Simulation summary

Compound, Functional, Grain boundary segregation free energy [eV], "E_seg,min [eV]", Volume change per solute atom [Å³]
Cu alloyed with W (T = 700 K), r2SCAN, -0.338, -0.516, 5.81
Ni alloyed with Ag (T = 900 K), r2SCAN, -0.597, -0.917, 6.73
Cu alloyed with As (T = 700 K), r2SCAN, -0.600, -0.862, 5.12
Ag alloyed with H (T = 400 K), r2SCAN, -0.00400, -0.237, 3.13
Cu alloyed with Sb (T = 450 K), r2SCAN, -0.733, -1.09, 11.6
Ni in Cu at 400 K, r2SCAN, -0.026, -0.027, -1.34
Pt alloyed with Ti (T = 750 K), r2SCAN, 0.025, -0.182, -0.824
Ag alloyed with Pt (T = 600 K), r2SCAN, -0.030, -0.030, -2.99